DFT results

With HSE06 hybrid DFT, we obtain for a Pb-for-Ba substitution (PbBa) in BaH2Sn2O4 (P21/m) (on 1 of 4 sublattice sites) a calculated widest gap in the density of states around E_F of 2.684 eV and a calculated E_LUMO − E_HOMO of 2.684 eV.
With HSEsol, we obtain for Al8Si (I4/mmm) a density of states N(E) averaged over approximately E_F ± 0.4 eV of 0.363 states/eV per atom.
With DFT (PBEsol), we obtain for SnRu2U2 (P4/mbm) a density of states N(E) averaged over approximately E_F ± 0.2 eV of 1.582 states/eV per atom.
With HSE06 hybrid DFT, we obtain for Bi2MnMgS4Cl2 (C2/m) (remark: not the ground state) a calculated widest gap in the density of states around E_F of 2.383 eV, a calculated E_LUMO − E_HOMO of 2.383 eV and a largest local magnetic moment (spin contribution) of 4.548 μB.
With SG4, we obtain for a neutral N interstitial in Ti6CN (P-31c) (48-atom cell, from the pure elements) (remark: doubtful: it includes the strain energy of another functional's geometry) an E_form of -4.04 eV.
With optB88-vdW, we obtain for a (100)-oriented ordered InP0.6As0.4 surface (C2) (t_film = 14.1 Å) an E_vac − E_VBM of 4.51 eV.
Calculations on a neutral Te vacancy (site 1 of 2) in CaMo6Te6 (P-6) (26-atom cell) with r2SCAN meta-GGA yield a mean outward relaxation of the nearest neighbours around the defect of 0.009 Å and a maximum host-atom displacement Δr_max of 0.167 Å.
With DFT (PBEsol), we obtain for a (010)-oriented HgSn2Pb2S5 surface (Cm) (t_film = 6.2 Å) an E_vac − E_VBM of 4.56 eV.
With HSE06 hybrid DFT, we obtain for a (110)-oriented ordered Mg0.5Cd0.5Te surface (Pmc21) (t_film = 7.9 Å) an E_vac − E_VBM of 6.09 eV.
With HSE03, we obtain for neutral antisite Sr on the Y sublattice (SrY) (site 1 of 3) in Zn4Y3Sr (P4/mmm) (32-atom supercell) a density of states N(E) averaged over approximately E_F ± 0.4 eV of 0.636 states/eV per atom.
With r²SCAN+D3(BJ), we obtain for a Sn-for-Sb substitution (SnSb) in ordered AlAs0.75Sb0.25 (I-42m) (on 1 of 4 sublattice sites) (remark: doubtful) a total magnetization of the cell of 0.333 μB and a largest local magnetic moment (spin contribution) of 0.093 μB.
Calculations on a Zr-for-Nb substitution (ZrNb) in Rh5NbMg4 (P4/mmm) (on 1 of 4 sublattice sites) with HSE12 yield a density of states N(E) averaged over approximately E_F ± 0.4 eV of 0.297 states/eV per atom.
With MS-PBEl, we obtain for a (100)-oriented Al2Zn2Ca surface (I4/mmm) (t_film = 8.2 Å) (remark: doubtful) a workfunction of 3.82 eV.
With HSE06 hybrid DFT, we obtain for a sheet of Ti2MnTe6 (C2/m) (1 layer) a density of states N(E) averaged over approximately E_F ± 0.2 eV of 0.269 states/eV per atom, a spin polarization near the Fermi level of 64.11 % and a largest local magnetic moment (spin contribution) of 3.945 μB.
Calculations on a Sc-for-Bi substitution (ScBi) (6-fold site) in BiO2 (P-1) (on 1 of 12 sublattice sites) with HSE06 hybrid DFT (remark: doubtful: this method may have relaxed the cell to another structure than the given one) yield a substitution energy of -3.15 eV.
With MACE-MPA-0+D3(BJ) (machine-learned potential), we obtain for C substituting for S (3-fold site) in chalcostibite CuSbS2 (Pnma) (1 in 16) a substitution energy of 3.62 eV.
With r2SCAN meta-GGA, we obtain for a (010)-oriented Ba2Si surface (Pnma) (t_film = 5.3 Å) a γ_surf of 0.35 J/m².
Calculations on a substitutional As atom (AsCo) in hcp Co (P63/mmc) (on 1 of 36 sublattice sites) with PET-OMat-S (machine-learned potential) yield a substitution energy of 0.01 eV.
Calculations on a (100)-oriented Cd2OSe surface (Pnma) (t_film = 9.0 Å) with HSE06 hybrid DFT yield an E_vac − E_VBM of 5.18 eV.
Calculations on Li substituting for Cu (site 3 of 8) in PdCu19 (P4/mmm) (5.26% Li) with r2SCAN meta-GGA (remark: doubtful: the k-mesh, or the interpolation on it, may be too coarse) yield a unit-cell parameter a of 3.616 Å and a unit cell dimension c of 17.84 Å.
Calculations on GeBiTe3 (P-31m) with r²SCAN+D3(BJ) yield a V/N of 34.1 A^3/atom.
With r²SCAN+SOC, we obtain for a neutral Ti vacancy (VTi) (15-fold site) in Ga3Nb3Ti7Sb3 (P-62m) (32 atoms per supercell, pure elements as reference) (remark: doubtful: it includes the strain energy of another functional's geometry) an E_form of 1.63 eV.
Calculations on a (110)-oriented Al2CuPd2Y3Mg surface (Amm2) (t_film = 5.7 Å) with HSEsol yield a workfunction of 3.29 eV.
With DFT-LDA, we obtain for a sheet of WSSe (Pnma) (1L) (remark: doubtful: it includes the strain energy of another functional's geometry) an E_f of -0.77 eV/atom.
Calculations on a neutral Ne interstitial in Sn3Te4 (R-3m) (28-atom cell, Sn-rich) with DFT-LDA (remark: doubtful: it includes the strain energy of another functional's geometry) yield an E_form of 0.41 eV.
Calculations on AgPdLaCa (Pm) with optB88-vdW yield a V/N of 25.6 A^3/atom.
With DD-RSH-CAM, we obtain for HfSrO3 (Ima2) a calculated band-gap energy of 6.05 eV. In the lab, HfSrO3 (cubic perovskite, Pm-3m) shows a band gap of 6.1 eV.
With DFT (PBEsol), we obtain for neutral antisite Au on the Si sublattice (AuSi) in AuYSi (P63/mmc) (24 atoms per supercell, pure elements as reference) an E_form of 0.84 eV.
Calculations on a (110)-oriented Ni3Fr2S4 surface (Fmmm) (t_film = 10.1 Å) with HISS yield an E_vac − E_VBM of 3.96 eV.
Calculations on an Ag-for-Pd substitution (Ag_Pd) in PdV5 (C2/m) (on 1 of 4 sublattice sites) with r2SCAN meta-GGA yield a unit-cell parameter a of 4.395 Å, a cell length b of 12.27 Å, a unit cell dimension c of 3.011 Å, an average bond length at the dopant site (14 nearest neighbors) of 2.816 Å and a relative variation of the volume per atom of 0.768 %.
Calculations on a Cd-for-Mn substitution (CdMn) in Ni3Mn (P63/mmc) (on 1 of 6 sublattice sites) with MACE-MPA-0 (machine-learned potential) yield a substitution energy of 1.13 eV.
With HSE06+D3(BJ), we obtain for an Ir-for-S substitution (IrS) (site 2 of 3) in TiS3 (P21/m) (on 1 of 24 sublattice sites) a calculated E_LUMO − E_HOMO of 0.901 eV, a total magnetization of the cell of 1 μB and a largest local magnetic moment (spin contribution) of 0.831 μB.